## CaFeAsO5 (space group P-1, triclinic)
r2SCAN+U results
formation energy: -2.05 eV/atom

## magnesium manganese hafnium oxide (MgMnHf2O6) (space group R3, rhombohedral)
r2SCAN+U results
formation energy: -3.30 eV/atom

## TiSn23Ge8Te32 (space group Cm, monoclinic)
r2SCAN+rVV10 results
formation energy: -0.22 eV/atom

## Ca-La-Pt compound Ca3La3Pt4 (space group Amm2, orthorhombic)
r2SCAN+rVV10 results
formation energy: -0.96 eV/atom

## Ag26CuF27 (space group Fm-3m)
r2SCAN results
formation energy: -1.16 eV/atom

## Ag2ZnScF7 (space group Imm2)
r2SCAN results
formation energy: -2.67 eV/atom

## barium cadmium selenide (Ba2CdSe3) (space group Pnma, orthorhombic)
r2SCAN+rVV10 results
formation energy: -1.87 eV/atom

## Y3Ni6Ga2 (space group Im-3m)
r2SCAN results
formation energy: -0.52 eV/atom

## Ag2ZnGeSe4 (space group I-4)
r2SCAN results
formation energy: -0.40 eV/atom

## CuAuF5 (space group P-1)
r2SCAN results
formation energy: -1.47 eV/atom

## Sm-Zn-Ga compound Sm2ZnGa3 (space group Fmmm, orthorhombic)
r2SCAN results
formation energy: -0.71 eV/atom

## barium hafnium oxide (Ba4HfO6) (space group R-3c, rhombohedral)
r2SCAN+rVV10 results
formation energy: -3.19 eV/atom

## Ca4Zr4Ge7RuO28 (space group P1, triclinic)
r2SCAN results
formation energy: -2.59 eV/atom

## Sr2Ga3Al (space group P-6m2)
r2SCAN results
formation energy: -0.53 eV/atom

## SbI3Cl8 (space group P-1)
r2SCAN+rVV10 results
formation energy: -0.59 eV/atom

## Ir
r2SCAN+rVV10 results
formation energy: 0.00 eV/atom

## Ti-Fe-Al compound Ti6Fe7Al16 (space group Fm-3m, cubic)
r2SCAN results
formation energy: -0.33 eV/atom

## Pr-Pt-Cu compound Pr2Pt5Cu5 (space group Pmmm, orthorhombic)
r2SCAN results
formation energy: -0.65 eV/atom

## yttrium technetium silicide (Y2Tc3Si4) (space group P2_1/c, monoclinic)
r2SCAN results
formation energy: -0.76 eV/atom

## calcium rhodium antimonide (Ca2Rh12Sb7) (space group P-6, hexagonal)
r2SCAN results
formation energy: -0.58 eV/atom

## WGe2 (space group P6222)
r2SCAN results
formation energy: 0.22 eV/atom

## lithium zinc hafnium nitride (LiZn4Hf4N8) (space group P3m1, trigonal), no spin
r2SCAN results
formation energy: -1.07 eV/atom

## niobium gallium silicide (Nb3GaSi) (space group Pmc2_1, orthorhombic)
r2SCAN results
formation energy: -0.60 eV/atom

## PdB26N27 (space group P1, triclinic)
r2SCAN+rVV10 results
formation energy: -1.26 eV/atom